DFT results

- W in Pm-3n, no. 223, Zn_{W}, most stable of the symmetry-inequivalent sites: DFT (r2SCAN) (remark: not checked against measurements) dissolution energy of Zn, referenced to bulk Zn 1.06 eV